Calculated properties

PtCs₄ (Cmcm) by r2SCAN → density 3.03 g/cm³, energy above competing phases 28 meV/atom, cohesive energy 1.74 eV/atom, states at Fermi level 0.71 per eV per atom